wurtzite GaN (P6_3mc, no. 186), Cd–vacancy defect pair (Cd_{Ga}–v_{Ga}), spin magnetic moments of 2 and 3 μB in charge states 0 and -1, respectively, metastable in charge state 0 | DD-r2SCAN (remark: the same atoms are lower as another defect; may be a broken-symmetry spin state; the spin is unsure; the carrier changes its orbital on the way; such barriers missed their lab check, and real ones can be far lower) | Marcus capture barrier (hole capture at charge -1) 0.32 eV
low-cristobalite SiO2(101) (single-silanol coverage: 4.9 nm⁻²), band of the symmetric Hf-Cl stretch of Cl bonded to Hf (one mode per cell) at the reacting site after the step Zn-O-H* + HfCl4 → Zn-O-HfCl3* + HCl (earlier: ZnMe2 binds at O-H and loses Me as CH4, then H2O replaces the grafted group's Me with OH, releasing CH4), slab model with a cell area of 1.6 nm² | r2SCAN+rVV10 (remark: the product may have lower forms; less sure, as it couples to atoms that were held) | share of the named motion in the band 78 %